Computed values

Formula & Symmetry & Case & Functional & Remark & Result \\
\hline
amorphous Ga-Zn oxide (Ga:Zn = 2:1) & - & Ga atom (with a share of the trapped electrons; neighbours O at 1.90, 1.92 and 1.97 Å; nearest metal Ga at 2.52 Å; 4.04 Å from the defect) at interstitial H (charge -1; as a hydroxyl; nearest metals Zn at 2.3 Å, Ga at 2.5 Å, Ga at 3.1 Å, Zn at 3.4 Å and Ga at 3.4 Å) & DFT-r2SCAN & a learned potential made the glass; metals trap two of the electrons & defect-induced increase in the s-electron population of the atom's sphere 0.12 \\
O_i near the a-Al$_2$O$_3$/a-InGa$_3$Zn$_2$O$_8$ interface & - & 0.2 Å into amorphous Al$_2$O$_3$ from interface 1, bonded to 1 Ga + 1 O at charge +1 and to 2 Ga + 1 Zn at charge -2 & DFT-HSE06 & one site in one model; a metastable level; its depth differs with its charge; this method missed its lab check & 0/-1 CTL referenced to the VBM of amorphous InGa$_3$Zn$_2$O$_8$ 2.59 eV; trap level (0/-1) below E$_C$ of a-InGa$_3$Zn$_2$O$_8$ 0.27 eV; 0/-1 CTL referenced to the VBM of amorphous Al$_2$O$_3$ 2.32 eV; trap level (0/-1) below E$_C$ of a-Al$_2$O$_3$ 3.11 eV; -1/-2 CTL referenced to the VBM of amorphous InGa$_3$Zn$_2$O$_8$ 1.86 eV; trap level (-1/-2) below E$_C$ of a-InGa$_3$Zn$_2$O$_8$ 1.01 eV \\
complex of hydrogen with silicon-site phosphorus close to where Si$_3$N$_4$ meets (001)-oriented Si & - & 1.2 Å deep in Si, measured from interface 1 & DFT-r2SCAN & one site in one model; not checked against measurements & binding energy E$_b$ (> 0 if bound) with respect to the H interstitial 8.5 Å deep in Si, for E$_F$ at the Si VBM 0.56 eV; E$_{bind}$ w.r.t. interstitial H lying 8.5 Å into the Si (mid-gap Fermi energy in Si, positive for exothermic binding) 1.32 eV; binding energy E$_B$ in the n-type limit (E$_F$ at the Si CBM, reference: H interstitial 8.5 Å into the Si, positive means bound) 1.80 eV \\
reaction Mo(CH2CHCH2)Cp(CO)2* → MoCp(CO)2* + CH2CHCH2* on Mo(321) precovered with 10.8 H per nm² & - & A = 1.67 nm² & RPBE//rev-vdW-DF2 & the clean surface was searched harder than the layer; the clean surface's value is doubtful; it binds differently on the clean surface; the top lies below the separated reactants or products & TS energy shift, covered minus clean surface, gas-referenced 2.09 eV \\
ordered GeSe$_{0.25}$S$_{0.75}$ & P$\bar{1}$, #2 & Cl incorporated on the S sublattice, chemically ordered alloy, 2i site, 3 Ge neighbors, mean bond length 2.44 Å & DFT-HSE06 & this method missed its lab check & (+/-) thermodynamic transition level above the valence band edge 1.35 eV; (+/-) thermodynamic transition level below the conduction band edge 0.29 eV \\
HfSiO$_4$ & I4$_1$/amd, #141 & complex of Al incorporated on the Si sublattice and interstitial H, charge +1, spin 1/2, about C1 symmetry, nucleus: O with 1 Al at 1.81 Å and 2 Hf at 2.20 to 2.33 Å, with the most spin & PBEsol on HSE06 geometries & - & ¹⁷O isotropic hyperfine coupling constant -18.7 MHz; A$_{dip}$(¹⁷O) (A∥ = A$_{iso}$ + 2A_dip) -68.1 MHz; C$_Q$(¹⁷O) -6.49 MHz; ∫(ρ↑ − ρ↓) dV over the atom's Voronoi cell 0.466 electrons \\
Al/Ru-terminated RuAl(110) with O in a subsurface interstitial position & - & 1.3 O atoms/nm², lowest-energy site 2.15–4.3 Å below the surface & rev-vdW-DF2 & this method missed its lab check on pure metals & energy change on absorbing O from H$_2$O(g) and releasing H$_2$(g) (negative if energetically favourable) 1.33 eV; energy referenced to oxygen adsorbed on the surface 2.15 eV \\
the reaction Hf(N(CH3)2)3(Cp)* + H* → Hf(N(CH3)2)3* + CpH* on Si-terminated HfSi(210) (axes b < c < a) & - & - & RPBE//rev-vdW-DF2 & this method puts whole depositions too far uphill & reaction energy relative to isolated adsorbed species, without coadsorbate interactions -0.53 eV \\
gas-phase dissociation Hf(NMe2)3(SMe) → Hf(NMe2)3 + SMe & - & - & r2SCAN-D4//ωB97X-D3(BJ) & not checked against measurements & BDE(0 K) 3.97 eV \\
amorphous In-Ga mixed oxide with a molar In-to-Ga ratio of 3:1 & - & O atom (of those within 4 Å) whose 1s level changes most at interstitial H (charge -1) & r2SCAN ΔSCF & not checked against measurements; a learned potential made the glass; some sites may ionize in a larger cell; some sites aren't minima in HSE06; some sites include a lasting rearrangement of the glass; most sites probably have a lower form & site-to-site variation (1σ) in the O 1s core-level shift across 34 sites 0.39 eV \\
amorphous In-Ga-Zn oxide (In:Ga:Zn = 3:2:1) & - & O atom (neighbours In at 2.06 Å (which has 4 O), In at 2.21 Å (5 O), In at 2.21 Å (6 O), In at 2.37 Å (6 O); 2.76 Å from the defect) at an O vacancy (charge +2; the missing O was bonded to 4 In; nearest metals In at 2.2 Å, In at 2.4 Å, In at 2.5 Å, In at 2.5 Å and In at 3.0 Å) & LAK ΔSCF on r2SCAN geometries & not checked against measurements; a learned potential made the glass; without the cell's charged background, about 0.2 eV higher per unit of positive charge & ΔE$_B$(O 1s) with respect to the pristine-film O average 0.52 eV \\
ordered Hf$_{0.5}$Zr$_{0.5}$O$_2$ & Pc, #7 & interstitial N, net magnetization 1 μB (q = +4), 0 μB (q = +3), metastable geometry for q = +3 & DD-r2SCAN & one charge is never the lowest (negative U); an unsure charge correction; such values missed their lab check & effective harmonic phonon energy of the q = +4 potential energy curve in the +4/+3 configuration coordinate diagram 35 meV; ΔE$_{rel}$ at q = +3, initial geometry q = +4 2.03 eV; mean number of phonons emitted (Huang–Rhys factor) on relaxing in charge state +3 from the charge +4 geometry 45; effective harmonic phonon energy of the q = +3 potential energy curve in the +4/+3 configuration coordinate diagram 42 meV; spectral width of the emission at T = 0 K (e⁻ capture, initial q = +4) 0.67 eV \\
CF$_2$ adsorbed on (2×2)-reconstructed GaAs(100) ending in As-S pairs & - & non-dissociative adsorption, θ = 0.78 nm⁻² & rev-vdW-DF2//r2SCAN+rVV10 & not checked against measurements; at best metastable, as a reacted form is lower in r2SCAN+rVV10; a bond of the surface opens & adsorbate binding energy E$_b$ (more negative = stronger binding) -1.49 eV \\
diamond(111), with one H on each top C atom, after adsorbing 13.7 H per nm² & - & cell area 0.88 nm² & RPBE//r2SCAN+rVV10 & a rebuilt layer, which a real surface needn't reach; r2SCAN+rVV10 missed its lab check on level shifts & E$_{vac}$(modified) − E$_{vac}$(unmodified), each relative to the potential deep in the slab -0.03 eV \\
amorphous In-Zn mixed oxide with a molar In-to-Zn ratio of 1:1 & - & In atom (bonded to 5 O at 2.09 to 2.19 Å), non-defective cell, melt-quench realization 6 & r2SCAN with semicore states & such values missed their lab check, which had only other elements; a learned potential made the glass & ¹¹⁵In quadrupolar coupling constant C_Q 352 MHz \\
beta-Ga$_2$O$_3$ & C2/m, #12 & vanadium incorporated on the Ga sublattice, Ga site with O coordination number 4 and average bond distance 1.84 Å, supercell moment 0 μB for charge +2, 1 μB for charge +1, metastable atomic arrangement for charge +1 & DFT-r2SCAN & - & total mass-weighted distortion ΔQ (+2/+1) 1.99 amu^½ Å; largest atom displacement on changing charge state, +2/+1 0.15 Å \\
wurtzite AlN & - & complex of Be incorporated on the Al sublattice and Hf incorporated on the Al sublattice, charge -1, spin 1/2, about C1 symmetry, nucleus: Al with 4 N at 1.87 to 1.90 Å, 5.41 Å from the atom with the most spin & PBEsol on HSE06 geometries & the isotropic part lacks core polarization & ²⁷Al isotropic hyperfine coupling constant 27.0 MHz; ²⁷Al anisotropic hyperfine constant b (A∥ = a + 2b) 0.76 MHz \\
Ti$_2$CN & I4$_1$/amd, #141 & vacancy-mediated migration of Ga, ordered compound, not a random alloy, X_Ti–V_Ti pair (X = migrating atom) & optB86b-vdW on r2SCAN geometries & not checked against measurements; activation energies built on it missed their lab check & migration barrier in all three dimensions 4.10 eV; highest saddle-point energy for solute jumps, relative to the most stable solute–vacancy pair 1.31 eV \\
ScAl & Pm$\bar{3}$m, #221 & one He atom captured by the Al monovacancy, He adjacent to 8 Sc and 6 Al & RPBE on rescaled r2SCAN geometries & not checked against measurements & ZPE-uncorrected E$_{bind}$(He_i–vacancy) with attraction taken as positive 1.51 eV; vacancy trap binding energy for the helium interstitial (attraction positive, r2SCAN ZPVE included) 1.57 eV \\
H interstitial near the SiO$_2$/Si(001) interface (model 2) & - & interface 1, 1.4 Å into the Si, coordinated by 2 Si in charge state +1 and 1 Si in charge state -1, Fermi level at the valence-band maximum of Si, relative to the H$_2$ molecule & DFT-r2SCAN & one site in one model; includes a wider rearrangement of the stack; not checked against measurements & E$_f$ (q = 0) 0.62 eV; E$_f$ (q = -1) 1.30 eV \\
a-SiO$_2$ surface with an areal OH density of 4.1 × 10¹⁴ cm⁻² & - & reaction O-H* + O-SiHMe(OEt)* → (O)2SiHMe* + EtOH (later ligand exchange; following O-H* + SiHMe(OEt)2 → O-SiHMe(OEt)* + EtOH; the grafted Si is bonded to one O of the surface), simulation cell of area 1.45 nm² & HSE06-D3(BJ)//r2SCAN+rVV10 & not checked against measurements; one patch of a glass that a learned potential made; the reference surface relaxed to a lower form & energy of the separated products relative to the initial state 0.87 eV; ΔE$_r$ to the adsorbed state, before desorption 0.48 eV; E$_{des}$ of the gas-phase product 0.39 eV \\
gaseous Ti(NEtMe)3 & - & name: tris(ethylmethylamido)titanium & binary-encounter-Bethe (BEB) theory on Hartree-Fock orbitals with an ωB97M-V threshold & not checked against measurements & rate coefficient for ionization by electron impact (Maxwell–Boltzmann distribution, k_BT_e = 2 eV) 1.3e-15 m³/s \\
bare α-Al2O3(0001) & - & ordered monolayer of the phosphonic acid C6H2F5O3P (R-PO(OH)2 → RPO3H* + H*, R = pentafluorophenyl, H* on a surface anion), 2.04 molecules per nm², 2 per cell & r2SCAN+rVV10 on rev-vdW-DF2 geometries & not checked against measurements; protons moved, so the layer isn't quite the equation's product; includes a rearrangement of the surface & energy of reaction per attached molecule starting from the unfunctionalised substrate and the gas (negative if downhill) -4.66 eV \\
clean Ir(111) surface & - & surface Ir atom (bonded to 9 Ir, and to C of the adsorbate; 0.1 Å above the adsorbate-free surface's top heavy atom; one of 3 alike) beside intact adsorbed HfCp(NMe2)3, adsorbed at an areal density of 0.98/nm² & RPBE ΔSCF on r2SCAN+rVV10 geometries & its lab check passed, but had no case like this; partly dissociated, with a bond stretched by over 18% & Ir 4f7/2 binding energy (referenced to the Fermi level, calibrated to one measured line) 60.49 eV; Ir 4f7/2 core-level shift with respect to the substrate line -0.32 eV \\